First-principles data

[vdW-DF2] SO₂ on clean NiSi(010) (Pnma setting, b the shortest axis), molecular adsorbate, areal density 0.89 nm⁻² (remark: the thin slab distorts; the surface is metastable, as it has a lower form): shortest bond from adsorbate O to surface Si = 1.74 Å
[rev-vdW-DF2] acac adsorbed on Si-terminated CoSi2(111), acac: acetylacetonate: shortest O–Si bond length between adsorbate and surface = 1.75 Å, max. C-C bond length (adsorbate) = 1.49 Å, intramolecular C–O bond length of the adsorbed species = 1.31 Å
[rev-vdW-DF2] COOH adsorbed on Si-terminated MnP-type RhSi(011) (axes b < a < c): shortest O–Si bond length between adsorbate and surface = 1.82 Å, shortest C–Rh bond length between adsorbate and surface = 1.99 Å, shortest C–Si bond length between adsorbate and surface = 2.38 Å, longest oxygen-carbon bond length in the adsorbate = 1.32 Å, intramolecular O–H bond length of the adsorbed species = 0.98 Å
[r²SCAN+rVV10] HCOOH adsorbed on dried amorphous SiO2, with strained, exposed Si and 1.4 free OH per nm², coverage 0.69 per nm², intact (remark: one small patch, and a learned potential made the glass; the surface is metastable, as it has a lower form; at best metastable, as a reacted form is lower in r2SCAN+rVV10): shortest bond from adsorbate O to surface Si = 1.86 Å, largest Δd(C-O) on adsorption = -0.045 Å, largest Δd(C-H) on adsorption = -0.008 Å, largest Δd(O-H) on adsorption = 0.002 Å